DFT results

| Crystal | System | Functional | Remark | Result |
|---|---|---|---|---|
| amorphous InGaZnO_x (In/Ga/Zn molar ratio 1/1/4) | Zn atom (with a share of the trapped electrons; neighbours O at 1.94 and 2.06 Å; nearest metal Zn at 2.50 Å; 1.07 Å from the defect) at an O vacancy holding one H (charge -1; as H on metal; the missing O was bonded to 4 Zn; nearest metals Zn at 1.1 Å, Zn at 1.6 Å, Zn at 2.2 Å, Zn at 3.2 Å and Zn at 3.3 Å) | r²SCAN | not checked against measurements; a learned potential made the glass; metals trap two of the electrons, and in HSE06 such forms are almost never as stable as charge +1; includes a lasting rearrangement of the glass; without the cell's charged background, about 0.2 eV higher per unit of positive charge; with the core hole its sign may differ | initial-state Zn 1s binding-energy shift (relative to its element's mean in the defect-free film) 1.02 eV; initial-state Zn 1s binding-energy shift (relative to the same atom without the defect) 1.08 eV |
| hydroxylated β-Ga2O3(010), with 5.8 terminal OH and 5.8 bridging OH per nm² | reaction O-GaEt2* + H2O → O-GaEt(OH)* + C2H6 (co-reactant's ligand exchange; following O-H* + GaEt3 → O-GaEt2* + C2H6; the grafted Ga is bonded to one O and one OH of the surface), 1.37 nm² cell | transition-state theory on rev-vdW-DF2//r2SCAN+rVV10 | r2SCAN+rVV10 missed its lab check on barriers; a higher saddle may lie on the way; a lower path may exist; the barrier may be largely the molecule's release from another site | log10 of the rate constant of crossing the barrier in s⁻¹ (from the adsorbed state, 300 °C) 2.0; log10 of the rate constant of crossing the barrier in s⁻¹ (from the adsorbed state, 400 °C) 3.6 |